DFT results

amorphous Ga-Zn-O with Ga:Zn = 1:1, Zn atom (bonded to 4 O; 2.90 Å from the defect) at interstitial H (charge +1; as a hydroxyl; nearest metals Ga at 2.4 Å, Ga at 2.4 Å, Zn at 2.5 Å, Zn at 2.6 Å and Zn at 2.9 Å)
functional: HSE06 on r2SCAN geometries
remark: such values missed their lab check; a learned potential made the glass
⁶⁷Zn quadrupole coupling C_Q (eQV_zz/h): 26.9 MHz

amorphous In-Zn oxide (In:Zn = 1:2), Zn atom (bonded to 4 O; 2.90 Å from the defect) at an O vacancy (charge +2; the missing O was bonded to 1 In and 3 Zn; nearest metals Zn at 1.9 Å, Zn at 2.3 Å, In at 2.3 Å, Zn at 2.6 Å and Zn at 2.9 Å)
functional: r²SCAN
remark: such values missed their lab check; a learned potential made the glass
⁶⁷Zn quadrupole coupling C_Q (eQV_zz/h): 12.4 MHz
η (EFG): 0.37